DFT results

| crystal | space group | system | theory | remark | result |
|---|---|---|---|---|---|
| chromium(III) molybdate | R-3, no. 148 | - | r²SCAN | - | maximum local magnetic moment 2.32 Bohr magnetons; net magnetization 0.00 T; energy of the lowest non-ferromagnetic order relative to the ferromagnetic state -17 meV per magnetic atom |
| Cs4MgGa2As4 | I222 | - | HSE06+D3 | - | formation enthalpy -0.6 eV atom⁻¹ |
| Y₃ScAl₄O₁₂ | Pm, no. 6 | (12-1) facet | r²SCAN | - | surface energy per unit area 1.6 J m-2 |
| Na₃Ba₄AgTe₃SeF₄ | Cm, no. 8 | - | r2SCAN+rVV10 | - | average volume per atom 26 Å^3/atom |
| trihafnium tetranitride | C2/m, no. 12 | neutral nitrogen monovacancy (V_N) | r²SCAN | - | vacancy-induced change in total magnetic moment 0.00 Bohr magnetons |
| Cs₃BiO | Cm, no. 8 | (13-1) facet | r2SCAN+rVV10 | may be polar | surface energy per unit area 0.3 J m-2 |
| Ca2CdO3 | Immm | F on O's site | a hydrogen-like model (on r2SCAN+rVV10's band mass) | a hydrogen-like estimate | depth of the deepest CTL from the closest band edge (HSE06 hybrid functional) 0.02 eV; HSE06 fluorine donor ionization energy 0.02 eV |
| Fe3Al | P4/mmm | (001) surface | r²SCAN | - | surface energy per unit area 2.1 J m-2 |
| manganese mononitride | F-43m, no. 216 | - | r²SCAN | - | net magnetization 0.0 Bohr magnetons per atom |
| ordered Ba₀.₅Sr₀.₅O₂ | C2/m, no. 12 | - | HSE06 | - | calculated band gap 4.1 eV |
| V₁₃S₂₄ | C2/m, no. 12 | - | r²SCAN | the magnetic order is undecided | net magnetization 0.3 Bohr magnetons per atom |
| Ti₂ReNi₂Ga | Cmcm, no. 63 | - | r²SCAN | - | shear modulus 60 GPa; Young's modulus 162 GPa |